{"compound": "aqueous cleavage of the Ge-Si bond of GeH-Si at a corner of a ten-atom cage cut from silicon and capped with H, as on a (111) face, with Si elsewhere (a cluster model of SiGe) by HF", "system": "with 3 extra water molecules treated explicitly, 1 mol L⁻¹ etchant, direct pathway involving no adduct", "method": "LC-ωPBE-D3(BJ)/SMD//B3LYP-D4", "remark": "this method missed its lab check; ωB97M-V's barriers for Ge and SiGe are far above those from measured etch rates", "overall free-energy barrier ΔG‡ (25 °C, largest climb from the reactants or any earlier minimum) [kJ mol⁻¹]": 198.6, "log10 k (Eyring, per bond, k in s⁻¹, 25 °C, 1 M etchant)": -22.0}
{"compound": "Si-Si bond cleavage by aqueous OH⁻ in the Si(OSiH3)2(SiH3)-SiH3 cluster model of silicon beneath its native oxide", "system": "associative pathway, 3 additional explicit waters, etchant concentration 1 mol/L", "method": "PBE0-D3(BJ)/SMD//B3LYP-D4", "remark": "this method missed its lab check; rough, as its top isn't a saddle", "overall free-energy barrier ΔG‡ (25 °C, largest climb from the reactants or any earlier minimum) [kJ mol⁻¹]": 40.1, "log10 k (Eyring, per bond, k in s⁻¹, 25 °C, 1 M etchant)": 5.8}
{"compound": "aqueous cleavage of the Si-N bond of Si(NH2)2-NH in the ring Si(NH2)2NH(SiH2NH) (a cluster model of silicon nitride) by water", "system": "3 further explicit waters, in pure water, a second alternative to the lowest path found, associative path", "method": "r2SCAN-D4/SMD//B3LYP-D4", "remark": "this method missed its lab check; ωB97M-V's Si-N barriers are far below those from measured etch rates", "overall free-energy barrier ΔG‡ (25 °C, largest climb from the reactants or any earlier minimum) [kJ mol⁻¹]": 56.3}
{"compound": "HF2⁻ attack on an YF2(H2O)-OY(OH)2(H2O) cluster representing Y2O3 with Y–O bond rupture in aqueous medium", "system": "3 extra explicit H2O, [etchant] = 1 M, incoming ligand coordinates to the metal first", "method": "r2SCAN-D4/SMD//B3LYP-D4", "remark": "this method missed its lab check; rough, as its top isn't a saddle; the metal has fewer neighbors than in many solids, so may react far more easily than its film; the metal may hold too few waters; ωB97M-V's barriers on metals are below measured ones; forms with a further bridge, which can be much lower, were left out", "overall free-energy barrier ΔG‡ (25 °C, largest climb from the reactants or any earlier minimum) [kJ mol⁻¹]": 35.8, "log10 k (Eyring, per bond, k in s⁻¹, 25 °C, 1 M etchant)": 6.5}
{"compound": "aqueous SiH(NH2)2-NHSiH3 + H3O⁺ reaction (acid hydrolysis of the Si–N bond, cluster model of hydrogen-rich nitride or polysilazane)", "system": "3 additional explicit waters, etchant concentration 1 mol/L, associative mechanism, alternative to the lowest-energy path located", "method": "DLPNO-CCSD(T)/CBS//B3LYP-D4 plus ωB97M-V/SMD solvation", "remark": "this method missed its lab check; ωB97M-V's Si-N barriers are far below those from measured etch rates", "overall free-energy barrier ΔG‡ (25 °C, largest climb from the reactants or any earlier minimum) [kJ mol⁻¹]": 82.6}
{"compound": "aqueous oxidation of the Si-Si bond of SiH2(OH)-SiH2BH3⁻ (a cluster model of boron-doped silicon) by peracetic acid", "system": "stepwise oxidative pathway, 1 M etchant, 3 added explicit waters", "method": "PBE0-D3(BJ)/SMD//B3LYP-D4", "remark": "this method missed its lab check", "overall free-energy barrier ΔG‡ (25 °C, largest climb from the reactants or any earlier minimum) [kJ mol⁻¹]": 89.9, "log10 k (Eyring, per bond, k in s⁻¹, 25 °C, 1 M etchant)": -2.9}
{"compound": "the aqueous cleavage of the Si-H bond of Si(SiH3)(NH2)(OH)-H (a cluster model of silicon with nitrogen) by water", "system": "3 further explicit waters, in pure water, associative path", "method": "r2SCAN-D4/SMD//B3LYP-D4", "remark": "this method missed its lab check; probably overstates the barrier, as another protonated group would leave first", "overall free-energy barrier ΔG‡ (25 °C, largest climb from the reactants or any earlier minimum) [kJ mol⁻¹]": 64.0, "log10 of the reaction rate per bond in 1/s from the Eyring equation for pure water at 25 °C": 1.6}
{"compound": "attack of aqueous F⁻ that breaks the Si–Si bond of the SiGe cluster model Si(GeH3)(SiH3)(OH)-SiH3", "system": "associative pathway, 3 additional explicit waters, etchant concentration 1 mol/L", "method": "PBE0-D3(BJ)/SMD//B3LYP-D4", "remark": "this method missed its lab check", "overall free-energy barrier ΔG‡ (25 °C, largest climb from the reactants or any earlier minimum) [kJ mol⁻¹]": 73.5, "log10 k (Eyring, per bond, k in s⁻¹, 25 °C, 1 M etchant)": -0.1}
{"compound": "hydrolytic Si–N scission mediated by aqueous H3PO4 in a Si(NH2)2(OH)-NH2 cluster representing silicon nitride", "system": "associative pathway, 3 additional explicit waters, etchant concentration 1 mol/L", "method": "PBE0-D3(BJ)/SMD//B3LYP-D4", "remark": "this method missed its lab check; ωB97M-V's Si-N barriers are far below those from measured etch rates", "overall free-energy barrier ΔG‡ (25 °C, largest climb from the reactants or any earlier minimum) [kJ mol⁻¹]": 35.6, "log10 k (Eyring, per bond, k in s⁻¹, 25 °C, 1 M etchant)": 6.6}
{"compound": "aqueous cleavage of the Si-O bond of Si(OH)2-O in the ring Si(OH)2O(Si(OH)2O) (a cluster model of strained SiO2) by HF with H3O⁺", "system": "associative mechanism, 3 additional explicit waters, preformed etchant complex at 1 mol/L", "method": "r2SCAN-D4/SMD//B3LYP-D4", "remark": "this method missed its lab check", "overall free-energy barrier ΔG‡ (25 °C, largest climb from the reactants or any earlier minimum) [kJ mol⁻¹]": 28.7, "common logarithm of the transition-state theory (TST) rate per bond per second with 1 molar pre-associated etchant at 25 °C": 7.8}
{"compound": "the aqueous cleavage of the Si-H bond of Si(OSiH3)3-H (a cluster model of silicon's native oxide) by NH2O⁻", "system": "3 further explicit waters, etchant at 1 mol/L, an alternative to the lowest path found, associative path", "method": "ωB97M-V/C-PCM//B3LYP-D4", "remark": "this method missed its lab check", "overall free-energy barrier ΔG‡ (25 °C, largest climb from the reactants or any earlier minimum) [kJ mol⁻¹]": 62.8}
{"compound": "the aqueous oxidation of the Si-H bond of Si(OSiH3)3-H (a cluster model of silicon's native oxide) by HOCl", "system": "3 further explicit waters, etchant at 1 mol/L, multistep oxidation", "method": "ωB97M-V/C-PCM//B3LYP-D4", "remark": "this method missed its lab check", "overall free-energy barrier ΔG‡ (25 °C, largest climb from the reactants or any earlier minimum) [kJ mol⁻¹]": 133.4, "log10 k (Eyring, per bond, k in s⁻¹, 25 °C, 1 M etchant)": -10.6}